With MACE-MPA-0 (machine-learned potential), we obtain for trigonal PtSrSeO6 (P312) a C44 of 31.60 GPa, a polycrystalline Poisson's ratio ν (Hill average) of 0.301, a longitudinal wave speed cL in a polycrystal of 5.046 km/s, a vt (polycrystal) of 2.691 km/s and a ΘD (elastic) of 372.2 K.
With HSE06, we obtain for monoclinic Mg7S2Se2Te3 (C2/m) a theoretical direct gap Eg,dir of 1.412 eV.
With r2SCAN, we obtain for BaMgIn3 (I4mm) a near-Fermi-level density of states (DOS, window half-width ≈ 0.2 eV) of 0.330 states/eV per atom, a polarization-averaged intraband plasma energy of 4.104 eV, a Drude plasma frequency for light polarized in the basal plane of 4.704 eV, a ρ × λ (directional average) of 22.83 10⁻¹⁶ Ω m², a ρλ perpendicular to the c-axis of 18.11 10⁻¹⁶ Ω m² and a ρλ figure of merit for c-axis transport of 47.77 10⁻¹⁶ Ω m².
With MACE-MPA-0 (machine-learned potential), we obtain for tetragonal RhTiZr2 (P4/mmm) an enthalpy of formation of -0.40 eV/atom.
Calculations on Te2P2Se (R-3m) with MACE-MPA-0+D3(BJ) (machine-learned potential) yield a K0 of 38 GPa.
Calculations on CsAuC2 (P42/mmc) with PBEsol yield an enthalpy of formation of 0.24 eV/atom.
With PBEsol, we obtain for rhombohedral Al2PAs (R-3m) (remark: doubtful) a static dielectric constant of 14.4.
With LDA, we obtain for NaLiRb2S2 (C2) a theoretical electronic band gap of 1.80 eV.
Calculations on Ag2ZnHfTe4 (I-42m) with SCAN0 yield a theoretical direct gap Eg,dir of 2.496 eV.
With PBEsol, we obtain for rhombohedral Ga4InAs2Sb3 (R3m) (+1.5% axial strain along [0001] at fixed cross-section) a lowest zone-center optical phonon frequency (negative if imaginary) of 32.49 cm^-1.
Calculations on BaSiSe3 (C2/m) with PBEsol yield a G_VRH of 11.19 GPa, a Young's modulus E in the Hill approximation of 29.79 GPa, a polycrystalline Poisson's ratio ν (Hill average) of 0.331, a longitudinal wave speed cL in a polycrystal of 3.030 km/s and a vt (polycrystal) of 1.523 km/s.
Calculations on monoclinic PbHfSi2CGe3 (Cm) with PBEsol (remark: without LO-TO splitting) yield a maximum zone-center phonon frequency (no LO-TO splitting) of 702 cm^-1.
With PBEsol, we obtain for hexagonal Sc2TeS (P63/mmc) (remark: without LO-TO splitting) a maximum zone-center phonon frequency (no LO-TO splitting) of 356 cm^-1.
With vdW-DF-cx, we obtain for MoV2C2 (R-3m) an average volume per atom of 10.6 Å^3/atom.
With r2SCAN-L, we obtain for tetragonal Li2CsTeCl (I4mm) an enthalpy of formation of -1.52 eV/atom.
With PBEsol, we obtain for KLiCu2Br4 (I222) a vt (polycrystal) of 1.211 km/s and a ΘD (elastic) of 134.7 K.
With LDA, we obtain for cubic In3BN4 (P-43m) a near-Fermi-level density of states (DOS, window half-width ≈ 0.2 eV) of 0.037 states/eV per atom.
Calculations on cubic GaSrBa (F-43m) with r2SCAN yield an electrical resistivity at 300 K of 67.5 μΩ·cm.
With MACE-MPA-0 (machine-learned potential), we obtain for tetragonal bismuth oxytelluride (Bi2O2Te) (I4/mmm) (+1.6% equibiaxial strain in (110)) (remark: without LO-TO splitting) a maximum zone-center phonon frequency (no LO-TO splitting) of 409 cm^-1.
With PET-OMAD-S (machine-learned potential), we obtain for trigonal Zn7MgS6Se2 (P3m1) a K0 of 70 GPa.
Calculations on monoclinic scandium(III) telluride (Sc2Te3) (C2/c) (at 2 GPa) with BEEF-vdW yield a near-Fermi-level density of states (DOS, window half-width ≈ 0.2 eV) of 0.050 states/eV per atom.
Calculations on PtS (P42/mmc) (+2% uniaxial strain along [100]) with PET-OMat-S (machine-learned potential) yield a total energy per atom referenced to zero strain of 3.141 meV/atom and a longitudinal stress in uniaxial tension (+) or compression (−) of 2.741 GPa.
With rVV10, we obtain for rhombohedral InBi3Se3Te3 (R3m) (remark: doubtful: the gap is so narrow that the bands may be inverted) a hole effective mass mh* harmonically averaged over directions of 0.304 m0.
With r2SCAN, we obtain for cubic PtErP (F-43m) (remark: doubtful: the run may have ended in a false, metastable or unconverged electronic or spin state) a lowest zone-center optical phonon frequency (negative if imaginary) of -102.2 cm^-1.
Calculations on monoclinic Ni2CoSi3P6 (C2) with LDA (remark: doubtful: it includes the strain energy of another functional's geometry) yield a ΔH_mix relative to NiSiP2 (P-4m2) and CoSiP2 (P-4m2) of 1.574 meV/atom.
With OFR2, we obtain for cubic NiCuP (F-43m) an average volume per atom of 12.4 Å^3/atom.
Calculations on rhombohedral AgCaSCl (R3m) with optPBE-vdW yield an enthalpy of formation of -1.54 eV/atom.
Calculations on orthorhombic SnHgCu2S2Se2 (Fmm2) with r2SCAN yield an a-axis length of 8.082 angstrom, a lattice constant b of 8.092 angstrom, a length of lattice vector c of 11.23 angstrom, a crystal density of 6.044 g/cm3, an average nearest-neighbor distance of 2.390 angstrom and an average distance between Se and its 4 nearest neighbours of 2.522 angstrom.
With HISS+SOC, we obtain for rhombohedral ZnHg2MgSe4 (R3m) (+1.6% uniaxial deformation along [0001]) an average volume per atom of 26.6 Å^3/atom.
With HSE06, we obtain for AlNbO4 (I41md) (+1.5% shear strain between [001] and [100]) a lowest zone-center optical phonon frequency (negative if imaginary) of 81.73 cm^-1.
With PBEsol, we obtain for CaMgPtGaO6 (R3) a near-Fermi-level density of states (DOS, window half-width ≈ 0.4 eV) of 0.459 states/eV per atom, a G_VRH of 64.26 GPa, a Young's modulus E in the Hill approximation of 171.3 GPa, a C11 of 282.9 GPa, a C12 of 148.7 GPa and a C13 of 126.7 GPa.
Calculations on PbGeSi6 (R3m) with AM05 yield a theoretical electronic band gap of 0.00 eV.